Simulation summary

r2SCAN+rVV10 run on tetragonal Tl₆SI₄ (space group P4/mnc) finished: electron density-of-states effective mass = 0.34 m0, effective density of states for electrons at T = 300 K = 4.9e+18 cm⁻³, energy distance from the lowest conduction band to the next = 0.22 eV, effective mass of holes = 0.40 m0, hole density-of-states effective mass = 0.44 m0, valence band effective density of states Nv at 300 K = 7.2e+18 cm⁻³
r2SCAN+rVV10 run on tetragonal K₄Ru₂OBr₁₀ (space group I4/mmm) finished: electron density-of-states effective mass = 15 m0, effective density of states for electrons at T = 300 K = 1.4e+21 cm⁻³, energy distance from the lowest conduction band to the next = 0.00 eV, effective mass of holes = 2.6 m0, hole density-of-states effective mass = 5.1 m0, valence band effective density of states Nv at 300 K = 2.9e+20 cm⁻³
r2SCAN run on monoclinic Na₂Mg₂US₆ (space group C2/m) finished: electron density-of-states effective mass = 34 m0, effective density of states for electrons at T = 300 K = 4.9e+21 cm⁻³, energy distance from the lowest conduction band to the next = 0.27 eV, effective mass of holes = 1.3 m0, hole density-of-states effective mass = 2.0 m0, valence band effective density of states Nv at 300 K = 7.3e+19 cm⁻³
r2SCAN+rVV10 run on triclinic C₂₈H₄₆Li₂N₄ (space group P1̄) finished: electron density-of-states effective mass = 19 m0, effective density of states for electrons at T = 300 K = 2e+21 cm⁻³, energy distance from the lowest conduction band to the next = 0.00 eV, effective mass of holes = 30 m0, hole density-of-states effective mass = 12 m0, valence band effective density of states Nv at 300 K = 1e+21 cm⁻³
r2SCAN run on tetragonal Mn₂RhS₄ (space group P4₁22) finished: electron density-of-states effective mass = 1.7 m0, effective density of states for electrons at T = 300 K = 5.7e+19 cm⁻³, energy separation to the next conduction band of the same spin = 0.00 eV, effective mass of holes = 5.8 m0, hole density-of-states effective mass = 12 m0, valence band effective density of states Nv at 300 K = 9.8e+20 cm⁻³
r2SCAN+rVV10 run on monoclinic NpO₃F₂ (space group C2/m) finished: electron density-of-states effective mass = 46 m0, effective density of states for electrons at T = 300 K = 7.7e+21 cm⁻³, energy distance from the lowest conduction band to the next = 0.00 eV, effective mass of holes = 17 m0, hole density-of-states effective mass = 18 m0, valence band effective density of states Nv at 300 K = 1.9e+21 cm⁻³
r2SCAN run on Fr3Rb2AtO6 (space group C2/m) finished: electron density-of-states effective mass = 0.50 m0, effective density of states for electrons at T = 300 K = 8.8e+18 cm⁻³, energy distance from the lowest conduction band to the next = 2.57 eV, effective mass of holes = 6.2 m0, hole density-of-states effective mass = 16 m0, valence band effective density of states Nv at 300 K = 1.6e+21 cm⁻³
r2SCAN+rVV10 run on monoclinic ordered Hg₀.₅Cd₀.₅Se (space group Cm) finished: electron density-of-states effective mass = 0.028 m0, effective density of states for electrons at T = 300 K = 1.2e+17 cm⁻³, energy distance from the lowest conduction band to the next = 1.46 eV, effective mass of holes = 0.96 m0, hole density-of-states effective mass = 1.2 m0, valence band effective density of states Nv at 300 K = 3.4e+19 cm⁻³
r2SCAN+U run on NiFe2O4 (space group P4122) finished: electron density-of-states effective mass = 5.9 m0, effective density of states for electrons at T = 300 K = 3.6e+20 cm⁻³, energy separation to the next conduction band of the same spin = 0.00 eV, energy offset to the CBM of the other spin channel = 0.35 eV, effective mass of holes = 1.7 m0, hole density-of-states effective mass = 1.2 m0
r2SCAN run on KZrVO5 (space group C2/c) finished: electron density-of-states effective mass = 1.4 m0, effective density of states for electrons at T = 300 K = 4.3e+19 cm⁻³, energy distance from the lowest conduction band to the next = 0.24 eV, effective mass of holes = 0.87 m0, hole density-of-states effective mass = 4.2 m0, valence band effective density of states Nv at 300 K = 2.1e+20 cm⁻³
r2SCAN+rVV10 run on tetragonal Tl₄PbTe₃ (space group I4/mcm) finished: electron density-of-states effective mass = 0.13 m0, effective density of states for electrons at T = 300 K = 1.2e+18 cm⁻³, energy distance from the lowest conduction band to the next = 0.47 eV, effective mass of holes = 0.24 m0, hole density-of-states effective mass = 0.24 m0, valence band effective density of states Nv at 300 K = 2.9e+18 cm⁻³
r2SCAN run on monoclinic SrPb(OH)₂Br₂ (space group Cm) finished: electron density-of-states effective mass = 1.6 m0, effective density of states for electrons at T = 300 K = 4.9e+19 cm⁻³, energy distance from the lowest conduction band to the next = 1.14 eV, effective mass of holes = 2.0 m0, hole density-of-states effective mass = 3.0 m0, valence band effective density of states Nv at 300 K = 1.3e+20 cm⁻³